With scalar-relativistic r²SCAN, we obtain for an isolated pair of neutral Sc and As atoms (lowest electronic state found) a highest occupied orbital energy (2 Å apart) of -4.35 eV and a highest occupied orbital energy (2.2 Å apart) of -4.41 eV. Calculations on the gas-phase dissociation GeH3Me → GeH2Me + H with B2GP-PLYP-D3(BJ)//ωB97X-D3(BJ) (remark: not checked against measurements) yield a bond dissociation energy at 0 K of 3.54 eV. With ωB97M-V//r²SCAN+rVV10, we obtain for the reaction Al(CH3)2* + F* + CH4(g) → Al(CH3)3* + HF(g) at a top Al atom (originally bonded to 2 O and 2 F) on a-Al2O3 with 7.2 F/nm² (surface area of 1.11 nm² per cell) (remark: not checked against measurements; a state may be metastable; one patch of a glass that a learned potential made; the surface is metastable, as it has a lower form) a reaction energy of the ligand's uptake of 3.22 eV. Calculations on the point defect Sb(B) in Al7BN8 (Cm, monoclinic) (alloy with an ordered atomic arrangement) with r²SCAN with HSE06 band edges (remark: the host's gap may be too narrow) yield a transition level above valence band (0/-2) of 4.17 eV and a transition level below conduction band (0/-2) of 0.92 eV. Calculations on the reaction MoCp2H2 → C10H11Mo* + H* (by C-H scission; MoCp2H2 = bis(cyclopentadienyl)dihydridomolybdenum) on clean (0001) facet of Co (surface cell area 0.84 nm², p = 10 Pa) with transition-state theory on rev-vdW-DF2//r²SCAN+rVV10 (remark: this method missed its lab check on sticking probabilities; a higher saddle may lie on the way; assumes that the H is carried off; crowded by its periodic images; the adsorbed molecule has a nearly broken bond; with estimated vibrations) yield a log10 of the net rate per site in s⁻¹, ignoring competing reactions (150 °C) of 4.2, a log10 of the net rate per site in s⁻¹, ignoring competing reactions (250 °C) of 4.2, a log10 of the net rate per site in s⁻¹, ignoring competing reactions (350 °C) of 4.1 and a log10 of the net rate per site in s⁻¹, ignoring competing reactions (450 °C) of 4.1. Calculations on IrCl(ads) on Si-precovered Ir(111) with an Si areal density of 16.5 × 10^14 cm⁻² (in-plane cell area 1.03 nm²) with rev-vdW-DF2 (remark: this method missed its lab check on clean surfaces; the surface itself rearranges; the layer rearranges into a lower form than its reference; an adsorbed state may be short-lived; the layer is metastable) yield a formation energy (against Ir(s), HCl(g) and H2(g)) of -1.72 eV and a change in adsorption energy from the clean surface (positive if weaker) of -1.74 eV. Calculations on the sublimation Rh2(C11H19N2)4(s) → Rh2(C11H19N2)4(g) (C11H19N2 has SMILES CC(C)(C)c1cc(C(C)(C)C)[n-]n1) (molecular crystal, space group C2/c, 2 formula units per primitive cell) with rev-vdW-DF2 (remark: this method missed its lab check on differences between like compounds; probably too high, as the crystal has no thermal expansion or disorder) yield a sublimation entropy at 298 K and 1 bar of 259 J/(mol K). With dielectric-dependent r²SCAN hybrid on r²SCAN geometries, we obtain for a vacant Si site at the Si-core 90° Shockley partial on the (0001) plane of SiC (P63mc, hexagonal) (4H polytype, Burgers vector 1/3⟨1-100⟩, line along ⟨11-20⟩, glide plane (0001), core structure: glide set, with the single-period reconstruction, one defect per 12.3 Å of line) (remark: the same calculation in r2SCAN missed its lab check in Si; may include the metastable core's own relaxation; a neighbour fills the vacancy at the core or in the bulk) a binding energy to the dislocation (positive if they attract, charge +1) of 4.02 eV. With PBE0-D4//rev-vdW-DF2, we obtain for W4Cl16S4 sublimation (molecular solid crystallizing in P21/c, primitive cell containing 2 formula units) (remark: the same calculation in rev-vdW-DF2 missed its lab check on differences between like compounds) a static sublimation energy (no vibrations) of 268.7 kJ/mol, a sublimation enthalpy at 298 K of 263.3 kJ/mol and a D4 dispersion part of the static sublimation energy of 308.4 kJ/mol. Calculations on a Zn atom (neighbours O at 1.97, 1.98 and 1.99 Å; H at 1.63 Å; nearest metal Zn at 2.87 Å; 1.63 Å from the defect) at interstitial H (charge -1; as H on metal; nearest metals Zn at 1.6 Å, Zn at 1.7 Å, Zn at 2.6 Å, Zn at 2.6 Å and Zn at 2.8 Å) in amorphous ternary oxide containing indium and zinc in a mole ratio of 1 to 3 with r2SCAN meta-GGA (remark: not checked against measurements; a learned potential made the glass; usually not the lowest form at this charge; includes a lasting rearrangement of the glass; without the cell's charged background, about 0.2 eV higher per unit of positive charge; with the core hole its sign may differ) yield an initial-state Zn 1s binding-energy shift (relative to its element's mean in the defect-free film) of 0.57 eV and an initial-state Zn 1s binding-energy shift (relative to the same atom without the defect) of 0.40 eV. Calculations on the gas-phase dissociation AlMe(OSiMe3)⁺ (rearranged) → AlMe⁺ + OSiMe3 with ωB97M-V//ωB97X-D3(BJ) (remark: not checked against measurements) yield a dissociation energy at 0 K of 5.77 eV. With r²SCAN ΔSCF on r²SCAN+rVV10 geometries, we obtain for a C atom (in C6H15O3Si; bonded to 3 H and C; one of 3 alike) of the adsorbed product of the step O-H* + Si(OEt)4 → O-Si(OEt)3* + EtOH on surface-hydroxylated m-HfO2(-111) (2.3 OH_t and 2.3 OH_br per nm²) (coverage 0.76 × 10¹⁴ cm⁻²) (remark: its lab check passed, but had no case like this; the product may have lower forms) a core-level C 1s binding energy (from the vacuum level of the adsorbate-free surface, calibrated to one measured line) of 289.71 eV.